{"compound": "O6PbSrTi2", "space_group": "P4/mmm, no. 123", "system": "-2.4% isotropic strain within the (001) plane", "method": "r2SCAN", "volume [Å³/atom]": 11.7}